Task: estimate the WC result for InAgSeTe (R3m, No. 160) (+2.4% biaxial strain in the (0001) plane) (remark: doubtful).
Answer: mean Fermi velocity 3.160 10⁵ m/s

Q: What does evGW0@r2SCAN give for rhombohedral S (R-3) (at 0.5 GPa)?
A: The computed smallest direct gap is 4.179 eV.

Q: What does SevenNet-0 (machine-learned potential) give for Sr2Au3AlGe4 (P-4m2) (+1.6% uniaxial strain along [001])?
A: The volume is 22 Å³/atom.

Q: What does GAM give for TiSc<sub>4</sub>Te<sub>3</sub> (Pm-3m, No. 221) (remark: doubtful)?
A: The magnetic moment is 0.7 μB/atom.

Q: What does r2SCAN give for Zn<sub>2</sub>GeVAs<sub>4</sub> (I-42m, No. 121) (remark: not the ground state)?
A: The density of states within about 0.2 eV of the Fermi level is 0.140 states/eV per atom, the spin polarisation near the Fermi level is 82.30 % and the largest spin moment on one atom is 1.251 μB.

Q: What does HSE06+D3 give for C5H4N2O3Te2 (P-1)?
A: The computed smallest direct gap is 2.910 eV.

Task: estimate the r2SCAN result for AgRu<sub>5</sub>MoW (Amm2, No. 38) (+2.4% biaxial strain in the (001) plane).
Answer: energy relative to the unstrained cell 25.30 meV/atom and mean in-plane stress, positive in tension 11.63 GPa

Q: What does AK13 give for ZnHg2S2Se (C2) (remark: doubtful)?
A: The electron effective mass is 0.48 m_e.

Task: estimate the MS-PBEl result for Mg2AgAl (P63/mmc) (on the lattice of Mg2CuAl).
Answer: density of states within about 0.2 eV of the Fermi level 0.285 states/eV per atom

Task: estimate the PBEsol result for post-perovskite MgGeO3 (Cmcm).
Answer: elastic Debye temperature 595.1 K

Task: estimate the r2SCAN result for WTi<sub>2</sub>B<sub>2</sub> (P4/mbm, No. 127).
Answer: volume 11 Å³/atom

Task: estimate the HISS result for MnNb<sub>8</sub> (I4/mmm, No. 139).
Answer: volume 17 Å³/atom